Calculated properties

anation of aqueous [Ni(H$_2$O)$_6$]²⁺ by Br⁻ yielding [NiBr(H$_2$O)$_5$]⁺ + H$_2$O by LC-ωPBE-D3(BJ)/SMD//B3LYP-D4 with no outer waters (remark: the same calculation in ωB97M-V/SMD missed its lab check; the method's mean absolute error on like measurements is 8.8 log units) → log K for binding at 25 °C 7.5
adsorbed BH$_2$ on Rh(211) by rev-vdW-DF2 → net QTAIM charge on the adsorbate -0.03 e, work function change upon adsorption at one adsorbate per 1.07 nm² 0.00 eV, highest-frequency harmonic mode of the adsorbate 1685 cm^-1
freestanding ZrO$_2$ membrane with (111) faces and 5 cation layers, derived from the cubic Fm-3m polymorph, H$_2$O coverage of 2 per 45 Å² on each side by PBEsol on r2SCAN+rVV10 geometries (remark: the same calculation in r2SCAN+rVV10 missed its lab check; the film left that phase as it relaxed, and what it became depends on the search; the bare film was held to its symmetry) → E$_{ads}$ per H$_2$O on the clean slab (negative if exothermic) -1.376 eV
an O vacancy near the interface of Hf0.5Zr0.5O2/SiO2 on Si(001), 0.9 Å into the amorphous SiO2 from interface 2, the first interface of SiO2 with Hf0.5Zr0.5O2, total charge +1, reaction: H in the O vacancy → the vacancy + H on a nearby anion by r2SCAN + transition-state theory with a kT/h prefactor (remark: one path at one site in one model; not checked against measurements) → log10(k$_f$/s⁻¹) with zero-point energy correction at 125 °C -24.7, log10(k$_f$/s⁻¹) with zero-point energy correction at 400 °C -9.1, log10 of the backward rate constant in s⁻¹, including ZPE correction, at 125 °C 3.5, log10 of the backward rate constant in s⁻¹, including ZPE correction, at 400 °C 7.6
HNEtMe adsorbed on amorphous SiO2 with 4.1 OH per nm², coverage 0.69 × 10¹⁴ cm⁻², molecular state by r2SCAN+rVV10 (remark: one small patch, and a learned potential made the glass; the surface is metastable, as it has a lower form; at best metastable, as a reacted form is lower in r2SCAN+rVV10) → shortest H-bond distance r(H···N), surface O-H donor 1.48 angstrom, maximum adsorption-induced C–N bond length change 0.018 angstrom
free-standing h-BN monolayer with one B vacancy, the 3 atoms bordering it swapped for O, plus one Sc adatom by r2SCAN+rVV10 (remark: not checked against measurements) → trans-sheet penetration energy barrier measured from the as-landed position 1.89 eV
gas-phase dissociative electron attachment e⁻ + HNsBu2 → CH3CH2CHNHCH(CH3)CH2CH3⁻ + CH3, parent molecule: di-sec-butylamine by r2SCAN-D4//ωB97X-D3(BJ) (remark: not checked against measurements) → E$_{th}$ (thermochemical, 0 K) 3.39 eV
amorphous indium-zinc oxide (1:5 In:Zn), O atom (bonded to 1 In and 3 Zn at 1.95 to 2.19 Å), quenched, defect-free, sample ID 2 by HSE06 on r2SCAN geometries (remark: such values missed their lab check; a learned potential made the glass) → ¹⁷O quadrupole coupling constant (C_Q) -2.56 MHz
an isolated pair of neutral Mn and Hf atoms, lowest electronic state found, head-on collision, by centre-of-mass energy by scalar-relativistic r2SCAN (remark: not checked against measurements; lacks spin-orbit coupling, which matters here) → minimum interatomic separation R$_{min}$ in a collision at 1 eV 1.669 angstrom, minimum interatomic separation R$_{min}$ in a collision at 3 eV 1.579 angstrom, minimum interatomic separation R$_{min}$ in a collision at 10 eV 1.420 angstrom, minimum interatomic separation R$_{min}$ in a collision at 30 eV 1.247 angstrom, minimum interatomic separation R$_{min}$ in a collision at 100 eV 1.030 angstrom
clean AlN(10$\bar{1}$0) surface, Ga atom (bonded to 3 C, and to N of the surface) of intact adsorbed GaMe3, surface coverage 1.08 nm⁻² by r2SCAN+rVV10 (remark: partly dissociated, with a bond stretched by over 18%; at best metastable, as a reacted form is lower) → distance from Ga to its nearest bonded C neighbour 1.96 angstrom, maximum Ga–C bond length 2.38 angstrom, Ga–N bond length to the surface 1.97 angstrom, height h above the top non-H atom of the adsorbate-free slab 2.0 angstrom
tantalum nitride (TaN) (#187), ruthenium replacing nitrogen (RuN), Δμ$_i$ ≤ 0 and vacancy E$_f$ ≥ 0 as the only bounds on the rich limits, no limits from other compounds by r²SCAN (remark: not checked against measurements; may not be converged with the cell's size) → E$_{sol}$(Ru), Ta-rich, μ_Ru = E$_{bulk}$(Ru) 8.45 eV, E$_{sol}$(Ru), N-rich, μ_Ru = E$_{bulk}$(Ru) 11.10 eV
gas-phase reaction SiH3Me → SiHMe + H2 by r2SCAN-D4//PBE0-D3(BJ) (remark: the same calculation in ωB97M-V missed its lab check; the saddle lies below the separated products) → one-step activation enthalpy at 298 K 239.6 kJ/mol
aqueous cleavage of the Hf-O bond of Hf(OH)3-OAl(OH)2(H2O) (a cluster model of doped or mixed HfO2) by HF with H3O⁺, microsolvated by 3 additional H2O, c(preassociated etchant) = 1 mol/L, entering ligand first adds to the metal center by r2SCAN-D4/SMD//B3LYP-D4 (remark: this method missed its lab check; the change with temperature is unreliable; the metal has fewer neighbors than in many solids, so may react far more easily than its film; the metal may hold too few waters; ωB97M-V's barriers on metals are below measured ones; forms with a further bridge, which can be much lower, were left out) → log10 of the pseudo-first-order Eyring rate constant per bond in s⁻¹ at 80 °C and 1 mol/L preassociated etchant 6.5
amorphous In-Ga oxide (In:Ga = 3:1), O atom (bonded to 4 In at 2.10 to 2.30 Å), defect-free, quenched sample 4 by r2SCAN with semicore states (remark: such values missed their lab check; a learned potential made the glass) → ¹⁷O quadrupole coupling constant (C_Q) -1.88 MHz
amorphous SiCN:H with a hydrogen content of 39 at.% (simulation cell Si$_{36}$N$_{22}$C$_{28}$H$_{54}$), reaction Si-CH3 + HBr → Si-Br + CH4 of one molecule with one Si-CH3 bond, one site picked for a low-lying TS, d(Si–C) = 1.88 Å, attacked Si bound to 1 N + 3 C, leaving C to 3 H + 1 Si, ∠Si–C–X = 106°, 112°, 116° by PBE0-D3(BJ) on r2SCAN+rVV10 geometries (remark: not checked against measurements; the glass is a bond-switching model) → energy of the pre-reaction complex relative to the gas-phase molecule and the bare glass -0.02 eV
an N dangling bond (backed by two Si) near the interface of Si3N4 on Si(001), 3.0 Å into the amorphous Si3N4 from interface 1, total charge 0, reaction: N• + H2 → N-H + H by HSE (remark: one path at one site in one model; the released atom ends up bonded, not free; an end point may not be fully relaxed; the path dips below its end; not checked against measurements) → energy of the final state with respect to the neutral dangling bond plus free H$_2$ -0.54 eV
surface step NH$_3$* + Cl* → NH$_2$* + HCl* on the Al/Co-terminated (110) face of CoAl by rev-vdW-DF2 (remark: not checked against measurements) → energy of reaction with all species adsorbed separately 1.60 eV
bare Cu(111), tetrakis(dimethylamido)titanium adsorbed, 0.88 nm² cell by r2SCAN+rVV10 (remark: crowded by its periodic images) → molecular adsorption energy, E(surface + molecule) − E(surface) − E(molecule) -1.53 eV
bromellite (beryllium oxide), interstitial magnesium atom (Mg$_{i}$) by r²SCAN (remark: the guest may have taken a host atom's site; this charge state isn't settled; may be far off, from a poor partition) → Bader charge on Mg for defect charge state q = -1 1.70 e, Bader charge on Mg for defect charge state q = -2 1.70 e
ZrTiAs (#139), relaxed using the r2SCAN functional by HSE → (ρ₀λ)_a, constant mean free path 12.5 ×10⁻¹⁶ Ω m², c-axis ρ₀λ figure of merit in the constant-mean-free-path approximation 41.9 ×10⁻¹⁶ Ω m², product of bulk resistivity and electron mean free path ρ$_{0λ}$ (constant λ, conductivity averaged over directions) 16.3 ×10⁻¹⁶ Ω m²
amorphous In-Ga-Zn oxide (In:Ga:Zn = 4:2:3), O atom (neighbours Ga at 1.84 Å (which has 4 O), In at 2.10 Å (5 O), In at 2.13 Å (5 O)), defect-free, quenched sample 2, 1 eV broadening, energy scale calibrated to ZnO's measured peak by r2SCAN with half a core hole (remark: such values missed their lab check; a learned potential made the glass) → E$_{onset}$ (O K-edge, σ = 0.25 Mb) 531.14 eV, intensity-weighted mean energy of the O K-edge absorption (528–548 eV) 538.90 eV, O K-edge XANES peak energy (peak 1 of 2) 534.0 eV, photon energy of O K-edge absorption peak 2 of 2 540.2 eV
polar o-phase (Pca21) HfO$_2$ (111) film with 5 layers of metal ions and vacuum on both sides, c-axis polarization, 45 Å² cell, 1 H$_2$O added to each surface, 1 H⁺ relocated from the positively poled to the negatively poled surface by r2SCAN+rVV10 (remark: not checked against measurements; sensitive to the arrangement of H; the k-mesh can miss a band edge) → electron affinity (EA) based on the bulk conduction band edge, on the face with positive polarisation charge 2.05 eV, depth of the bulk conduction band minimum below the vacuum level of the negative polar face 1.41 eV
the gas-phase dissociative electron attachment e⁻ + SbCl3(PH3) → SbCl2(PH3) + Cl⁻ by PBE0-D3(BJ)//ωB97X-D3(BJ) (remark: not checked against measurements) → E$_{th}$ (thermochemical, 0 K) -0.14 eV
Al$_8$Mo$_3$ (#12) by TASK (remark: not checked against measurements; it has a gap in HSE06, so may be no metal) → ρ·λ figure of merit along a (xx, constant mean free path) 449 ×10⁻¹⁶ Ω m², resistivity–mean free path product ρλ, yy component along b, constant-λ approximation 765 ×10⁻¹⁶ Ω m², resistivity–mean-free-path product ρλ, zz, constant-λ approximation 457 ×10⁻¹⁶ Ω m², ρ$_{xz}$ λ in the constant-mean-free-path approximation -47.4 ×10⁻¹⁶ Ω m², (ρ₀λ)_avg, average over transport directions, constant mean free path 520 ×10⁻¹⁶ Ω m²